DFT results

| compound | symmetry | system | functional | result |
|---|---|---|---|---|
| Fe1 Te2(211) slab | Pa-3 | - | r²SCAN | surface energy 0.37 J m-2 |
| Cd1 Cu2 Mn3 O8 | P4332 | - | r2SCAN+rVV10 | total magnetic moment per atom 0.64 μB per atom |
| O5 Sr2 Y2 | P-3m1 | - | r²SCAN | total magnetic moment per atom 0.00 μB per atom |
| Al1 Ga1 O3 | R32 | - | r²SCAN | cell volume per atom 9.1 Å3/atom |
| Fe2 Ga4 Li1 | P4/mmm | - | r²SCAN | cell volume per atom 14.2 Å3/atom |
| β-CaGe2 | - | - | r²SCAN | calculated electronic band gap 0.00 eV |
| Fe11 O16 | P2/m | - | r2SCAN+U | crystallographic density Dx 4.78 g/cm3; energy relative to the most stable decomposition products 71 meV atom⁻¹ |
| Cu1 I6 Mo1 V1 | Fdd2 | - | r2SCAN+U+rVV10 | bulk modulus B 15 GPa |
| Al1 Cu3 O6 | P-3m1 | - | r²SCAN | cell volume per atom 9.9 Å3/atom |
| Al3 B8 Cu1 Mn8(011) slab | P2/m | - | r²SCAN | surface energy 1.86 J m-2 |
| Mn2 O5 P1 | C2/c | - | r²SCAN | total magnetic moment per atom 0.00 μB per atom |
| Hf4 Pt1 Si5 | P42/nmc | - | r²SCAN | crystallographic density Dx 10.44 g/cm3; energy relative to the most stable decomposition products 177 meV atom⁻¹; cohesion energy 6.13 eV atom⁻¹; density of states at the Fermi level 0.63 per eV per atom |
| Al3 Mg1 O8 Sb1 | R-3m | - | r²SCAN | cell volume per atom 10.5 Å3/atom |
| Ca1 Ni1 | I41/a | - | a learned potential, on a structure that the potential relaxed and DFT didn't | mean atomic volume of the structure optimised with a machine-learned potential and not with DFT 21.16 Å3/atom; energy of formation ΔEf from a machine-learned interatomic potential at the geometry optimized with that potential rather than DFT -0.023 eV atom⁻¹; MLIP energy above competing phases (MLIP-relaxed structure, no DFT relaxation) 88 meV atom⁻¹ |
| Co2 Pt1 Tc1 | Cmcm | double counting: fixed, bands: pbesol, kelvin: 600 | PBEsol+DMFT at 600 K with a fixed double counting | proportion of states on the magnetic ions at the poorer edge of the DMFT band gap, defined as 0 if the gap is absent or set by a broad band 0.00 % |
| GeVO4 | Cmmm | - | r2SCAN+U | total magnetic moment per atom 0.00 μB per atom |